* diamond cubic elemental silicon [Fd3̄m], Sn on a lattice site complexed with N on a lattice site, ground-state structure at each charge state q: r²SCAN relaxation volume in charge state +1 with the Fermi level at the valence band maximum -12.9 Å³, ΔV_rel (q = +1, EF = EC) -15.7 Å³, change in formation energy per unit tensile biaxial strain in the (001) plane for charge state +1 with the Fermi level at the valence band maximum 99 meV/%, dE_f/dε for uniaxial stress ∥ [110] (ε > 0 in tension, q = +1, EF = E_VBM, min. over orientations) 37 meV/%, maximum strain derivative of the defect formation energy over orientations, uniaxial tension along [110], charge state +1, Fermi level at the VBM 55 meV/%
* antipolar orthorhombic (Pbca) ZrO₂ doped with 3.12 cat.% Sr, charge-compensated by oxygen vacancies on 1.56% of the O sites, epitaxially strained to the (111) plane of the polar phase at +1% biaxial strain, in its own lowest-energy orientation, single Zr₃₁SrO₆₃ SQS: DFT-LDA (remark: not checked against measurements) energy relative to the polar orthorhombic Pca2_1 film -6.7 meV per formula unit
* cubic indium monoantimonide [F4̄3m], shear displacement of 1/2[11̄0] across the (111) slip plane, on the shuffle plane, 3% out-of-plane stretch, constant-stress work term included: r²SCAN (remark: not checked against measurements) γus (normal and lateral relaxation) 698 mJ/m², normalized displacement at the GSFE curve maximum, with sideways relaxation also allowed 0.5
* third intermediate in the aqueous cleavage of the Si-O bond of SiF3-OB(OH)3⁻ (a cluster model of borosilicate glass) by H3PO4, 3 further explicit waters, etchant at 1 mol/L, associative path; at this point: adduct: ωB97M-V/SMD//B3LYP-D4 Wiberg index of the scissile Si–O bond to the leaving group 0.46, q_IAO(central Si) 1.96 e, partial charge on the leaving oxygen from intrinsic atomic orbital analysis -0.73 e
* low-density a-InGaZnO₄ (ρ = 5.24 g/cm³), O atom (bonded to 3 In; 3.80 Å from the defect) at an O vacancy holding one H (charge +1; as H on metal; the missing O was bonded to 2 In and 1 Zn; nearest metals In at 2.0 Å, In at 2.1 Å, Zn at 2.2 Å, Zn at 3.1 Å and Ga at 3.2 Å): HSE06 on r²SCAN geometries (remark: such values missed their lab check; a learned potential made the glass) ¹⁷O quadrupolar coupling constant C_Q 2.04 MHz
* Cu₂O(100) with a bridging OH density of 5.6 nm⁻², as a model of the native oxide on Cu, reaction [C4H9O3P]H* + HfCl4 → [C4H9O3P]HfCl3* + HCl at a full inhibitor layer of butylphosphonic acid (bound by BuPO3H2 + OH* → PC4H10O3* + H2O; 5.6 per nm²), 1.43 nm² slab cell, gas phase at 10 Pa: transition-state theory on HSE06-D3(BJ)//r²SCAN+rVV10 (remark: not checked against measurements; from a constrained structure, not a true saddle; with estimated vibrations) kB T² d ln k/dT for the reaction from the adsorbed state at 250 °C 4.38 eV, log10(k/s⁻¹) from the adsorbed state at 250 °C -29.7, decadic logarithm of the reaction probability per incident molecule at 250 °C -43.6
* cubic Laves phase Al₂Lu [Fd3̄m]: LAK (remark: not checked against measurements) product of bulk resistivity and electron mean free path, ρ₀λ, for constant mean free path 14.0 ×10⁻¹⁶ Ω m²
* amorphous GaZnO_x (Ga/Zn = 1/2), Zn atom (bonded to 3 O; to 4 O without the defect; 1.63 Å from the defect) at an O vacancy holding one H (charge -1; as H on metal; the missing O was bonded to 4 Zn; nearest metals Zn at 1.6 Å, Zn at 1.8 Å, Zn at 1.9 Å, Zn at 2.1 Å and Zn at 2.9 Å): r²SCAN (remark: not checked against measurements; a learned potential made the glass; it may ionize in a larger cell; metals trap two of the electrons, and in HSE06 such forms are almost never as stable as charge +1; without the cell's charged background, about 0.2 eV higher per unit of positive charge; with the core hole its sign may differ) Zn 1s binding energy shift in the initial-state approximation, relative to the Zn mean in the pristine film 0.32 eV, Zn 1s binding energy shift in the initial-state approximation, relative to the same atom without the defect 0.46 eV
* gaseous HNC, name: hydrogen isocyanide: B2GP-PLYP-D3(BJ)//ωB97X-D3(BJ) IE_v 12.11 eV, adiabatic ionisation energy 12.03 eV
* (0001) face of beta-Si₃N₄ carrying 6.0 NH₂ sites and 6.0 NH sites per nm², band of the wag of NH2 bonded to two Si (one mode per cell) at the reacting site after the step N-MoF5* + N2H4 → N-MoF4(NHNH2)* + HF (earlier: MoF6 binds at N-H and loses F as HF; one surface proton had also moved), slab model with a cell area of 1.5 nm²: r²SCAN+rVV10 (remark: such values missed their lab check in r2SCAN+rVV10; the product may have lower forms) harmonic vibrational wavenumber ν̃ 1215 cm^-1, vibrational wavenumber in the harmonic approximation with hydrogen exchanged for deuterium 950 cm^-1
* amorphous TiO2 with 4.1 OH per nm², MoO2Cl2 adsorbed on a full inhibitor layer of butanethiol (bound by BuSH + OH* → C4H9S* + H2O; 2.7 per nm²), less one molecule per cell,, 1.46 nm² cell, gas at 10 Pa: transition-state theory on ωB97M-V//r²SCAN+rVV10 (remark: not checked against measurements; one patch of a glass that a learned potential made; with estimated vibrations) log10 of the equilibrium fractional coverage by the intact molecule at 400 °C, ignoring reactions -2.5
* the gas-phase ion-pair formation e⁻ + InCl2(NHtBu) → InCl(NHtBu)⁺ + Cl⁻ + e⁻: B2GP-PLYP-D3(BJ)//ωB97X-D3(BJ) (remark: not checked against measurements) minimum energy thermochemically required for the reaction at 0 K 7.23 eV